DFT results

[r²SCAN] Ce₃NiGe₂ (Pnma): Ge 4s PDOS per atom integrated over occupied states = 1.3, DOS-weighted average of E − EF over occupied Ge 4s states = -8.19 eV, Ge 4p PDOS per atom integrated over occupied states = 3.0, DOS-weighted average of E − EF over occupied Ge 4p states = -1.97 eV
[r2SCAN+rVV10] Rb2MgAt4 (I4/mmm): energy above the convex hull = 46 meV per atom, crystal density = 5.29 g/cc, DFT+SOC formation energy = -1.111 eV atom⁻¹
[r2SCAN+rVV10] K2PaNp2Se6 (C2/m): density-of-states mass of conduction electrons = 2.4 m_e, effective density of states in the conduction band at 300 K = 9.5e+19 cm^-3, ΔE to next CB (same spin) = 0.03 eV, hole DOS mass mdh = 20 m_e, NV (300 K) = 2.2e+21 cm^-3, valence-band separation Ev1 − Ev2 within the VBM spin channel = 0.58 eV
[r²SCAN] Ni₆AlSi (P4/mmm): Ni 3d PDOS per atom integrated over occupied states = 8.9, DOS-weighted average of E − EF over occupied Ni 3d states = -2.14 eV, Al 3p PDOS per atom integrated over occupied states = 2.4, DOS-weighted average of E − EF over occupied Al 3p states = -4.37 eV, Si 3p PDOS per atom integrated over occupied states = 3.0, DOS-weighted average of E − EF over occupied Si 3p states = -5.10 eV
[r2SCAN+rVV10] PHF₂ (P2₁2₁2₁): energy above the convex hull = 186 meV per atom, E_coh per atom = 3.49 eV atom⁻¹, crystal density = 2.35 g/cc
[r2SCAN+rVV10] Na4PoSe (P4/mmm): average Bader volume of Na = 11.1 Å3, average Bader volume of Po = 73.2 Å3, average Bader volume of Se = 59.2 Å3
[r²SCAN] MgAg₄In (C2/m): real dielectric function ε1(633 nm) = -13, imaginary part of the relative permittivity at 633 nm = 10
[r²SCAN] CaAlAs (Pnma): shortest Al–As bond length = 2.49 angstrom, shortest Ca–As bond length = 2.97 angstrom